CoNi3Si8 in Pm-3m was studied in revPBE, where its density of states N(E) averaged over approximately E_F ± 0.4 eV equals 0.212 states/eV per atom.
A neutral vacant Hf site in HfSiTe in P4/nmm (24 atoms per supercell) was studied in r²SCAN+D3(BJ), where its density of states N(E) averaged over approximately E_F ± 0.4 eV equals 0.344 states/eV per atom.